First-principles data

CCSD(T)//PBE0-D3(BJ) gives the gas-phase reaction N2H4 → NHNH + H2 (remark: not checked against measurements) a reaction enthalpy ΔrH at T = 298 K of 101.0 kJ mol⁻¹.
ωB97M(2)//PBE0-D3(BJ) predicts that the gas-phase reaction Ga(NMe2) → GaH + MeN=CH2 (remark: not checked against measurements) has a reaction enthalpy ΔHr at T = 298 K of 178.0 kJ mol⁻¹.
ωB97M(2)//PBE0-D3(BJ) gives the gas-phase reaction RhCl(cod) + SiH4 → RhH(cod) + SiH3Cl (cod: 1,5-cyclooctadiene) (remark: not checked against measurements) a reaction enthalpy ΔHr at T = 298 K of 59.6 kJ mol⁻¹.
PW6B95-D3(BJ)//ωB97X-D3(BJ) gives the gas-phase abstraction TiF4 + CH3 → TiF3 + CH3F (remark: the same calculation in ωB97M-V missed its lab check on transition metals' reaction enthalpies) an enthalpy change of the reaction at 298 K of 71.4 kJ mol⁻¹.
ωB97M-V//PBE0-D3(BJ) gives the gas-phase reaction Ti(CH3)Cl3 → Ti(CH3)Cl2 + Cl (remark: not checked against measurements) a reaction enthalpy ΔrH at T = 298 K of 393.4 kJ mol⁻¹.
PBE0-D3(BJ) gives the gas-phase reaction GaH2(NiPr2) → GaH2(NHiPr) + propene (remark: not checked against measurements) a reaction enthalpy ΔHr at T = 298 K of 71.3 kJ mol⁻¹ and a reaction entropy at a temperature of 298 K and a pressure of 1 bar of 191 J/(mol K).
ωB97M(2)//PBE0-D3(BJ) predicts that the gas-phase reaction TiH(NEt2)3 → Ti(NEt2)2 + HNEt2 (remark: not checked against measurements) has a reaction enthalpy ΔHr at T = 298 K of 256.3 kJ mol⁻¹.
CCSD(T)//ωB97X-D3(BJ) gives the ligand redistribution TiBr4(g) + SiH(CH3)3(g) → TiHBr3(g) + SiBr(CH3)3(g) (remark: not checked against measurements) an enthalpy change of the reaction at 298 K of 69.3 kJ mol⁻¹.
RPBE//PBE0-D3(BJ) gives the gas-phase reaction Pt(MeCp)(CH3)3 → Pt(MeCp)(CH3)2 + CH3 (remark: not checked against measurements) a reaction enthalpy ΔrH at T = 298 K of 172.2 kJ mol⁻¹.
PBE0-D3(BJ) gives the gas-phase reaction RhH(PF3)4 → Rh(PF3)4 + H (remark: not checked against measurements) a reaction enthalpy ΔrH at T = 298 K of 306.2 kJ mol⁻¹ and an entropy change on reaction at a temperature of 298 K and a pressure of 1 bar of 138 J/(mol K).
r2SCAN-D4//PBE0-D3(BJ) gives the gas-phase reaction MoO2Br2 + NH3 → MoO2Br(NH2) + HBr (remark: not checked against measurements) a reaction enthalpy ΔHr at T = 298 K of 51.4 kJ mol⁻¹.
ωB97M-V//ωB97X-D3(BJ) gives the gas-phase reaction HfCl4 + Si(OH)(NH2)3 → Hf(OSi(NH2)3)Cl3 + HCl (second reactant: a molecular model of a silanol on nitride; surface modeled: silicon nitride) (remark: not checked against measurements; the new group bends back onto the metal, which a surface may not allow) an enthalpy change of the reaction at 298 K of -49.3 kJ mol⁻¹, a ΔG of reaction at 100 °C and 1 bar of -36.3 kJ mol⁻¹, a ΔG of reaction at 200 °C and 1 bar of -32.2 kJ mol⁻¹, a ΔG of reaction at 300 °C and 1 bar of -28.0 kJ mol⁻¹ and a ΔG of reaction at 400 °C and 1 bar of -23.8 kJ mol⁻¹.